Computed values

| formula | method | remark | share of linked metal-oxygen polyhedra that share a corner [%] | share of linked metal-oxygen polyhedra that share an edge [%] | share of linked metal-oxygen polyhedra that share a face [%] |
|---|---|---|---|---|---|
| amorphous In-Zn-O (In:Zn = 5:1) | r²SCAN | a learned potential made the glass | 70 | 29 | 1 |
| amorphous Al-Sn-Zn oxide (Al:Sn:Zn = 1:2:4) | r²SCAN | a learned potential made the glass; not checked against measurements | 79 | 21 | 0 |
| amorphous SnO2 | r²SCAN | a learned potential made the glass; not checked against measurements | 71 | 28 | 1 |